Simulation summary

crystal  symmetry  system  theory  result
delafossite silver aluminum oxide  R3̄m, #166  at a pressure of 3 GPa  r2SCAN  elastic constant C33 541.3 GPa; elastic constant C44 14.31 GPa; Poisson's ratio νH in the Hill approximation 0.350
SrTa₂Si₂C  P4/mmm, #123  -  SOGGA11  elastic constant C33 172.1 GPa; elastic constant C44 72.36 GPa; Poisson's ratio νH in the Hill approximation 0.254; longitudinal sound velocity vl (polycrystalline) 5.274 km/s; S-wave velocity of the polycrystalline material 3.027 km/s; ΘD (elastic) 378.0 K
CaY2SnO  P4/mmm  -  PBEsol  elastic constant C33 125.2 GPa; elastic constant C44 48.20 GPa; direction-averaged ωp 4.183 eV; ħω_p,ab 4.217 eV; free-carrier plasma energy in the c direction 4.114 eV; ⟨ρλ⟩ (orientational average) 12.96 10⁻¹⁶ Ω m²
Ba₂Ni₂Pt  P3̄m1, #164  -  PBEsol  elastic constant C33 31.75 GPa; elastic constant C44 1.33 GPa; frequency of the highest optical mode at Γ in the computed cell 205.7 cm-1; enthalpy of mixing ΔH_mix from the P3̄m1 end members Ba₂Ni₃ and Ba₂Pt₃ -75.50 meV/atom; Poisson's ratio νH in the Hill approximation 0.350
CaLa₂InS  P4/mmm, #123  -  r2SCAN  elastic constant C33 103.2 GPa; elastic constant C44 19.98 GPa; Poisson's ratio νH in the Hill approximation 0.255; longitudinal sound velocity vl (polycrystalline) 4.298 km/s; S-wave velocity of the polycrystalline material 2.466 km/s; ΘD (elastic) 255.7 K
HfZrRu₂Sb₂  P4̄m2, #115  -  optB88-vdW  elastic constant C33 206.2 GPa; elastic constant C44 35.15 GPa; Poisson's ratio νH in the Hill approximation 0.362; longitudinal sound velocity vl (polycrystalline) 4.559 km/s; S-wave velocity of the polycrystalline material 2.120 km/s; ΘD (elastic) 256.2 K
MgHg₂Te₃  I4̄m2, #119  -  SOGGA  elastic constant C33 49.17 GPa; elastic constant C44 17.35 GPa; Poisson's ratio νH in the Hill approximation 0.359; longitudinal sound velocity vl (polycrystalline) 2.957 km/s; S-wave velocity of the polycrystalline material 1.388 km/s; ΘD (elastic) 143.9 K
HfTi₂S₄Se₂  P3̄m1, #164  -  rVV10  elastic constant C33 43.78 GPa; elastic constant C44 11.27 GPa; Poisson's ratio νH in the Hill approximation 0.243
CuNi₄AlP  P4/mmm, #123  -  PBEsol  elastic constant C33 288.9 GPa; elastic constant C44 87.17 GPa; Poisson's ratio νH in the Hill approximation 0.317; longitudinal sound velocity vl (polycrystalline) 6.403 km/s; S-wave velocity of the polycrystalline material 3.316 km/s; ΘD (elastic) 491.9 K
Mg₃PtZn₃Ge₂  P6̄2m, #189  -  HSE06  elastic constant C33 121.6 GPa; elastic constant C44 22.19 GPa; Poisson's ratio νH in the Hill approximation 0.339; longitudinal sound velocity vl (polycrystalline) 4.210 km/s; S-wave velocity of the polycrystalline material 2.077 km/s; ΘD (elastic) 267.2 K
Na₅Ge₂  R3̄m, #166  -  PBEsol  elastic constant C33 52.51 GPa; elastic constant C44 5.80 GPa; Poisson's ratio νH in the Hill approximation 0.286; longitudinal sound velocity vl (polycrystalline) 3.574 km/s; S-wave velocity of the polycrystalline material 1.956 km/s; ΘD (elastic) 226.8 K
Ba₂SeTe  R3̄m, #166  -  r2SCAN  elastic constant C33 52.84 GPa; elastic constant C44 27.49 GPa; Poisson's ratio νH in the Hill approximation 0.256; longitudinal sound velocity vl (polycrystalline) 3.517 km/s; S-wave velocity of the polycrystalline material 2.015 km/s; ΘD (elastic) 194.6 K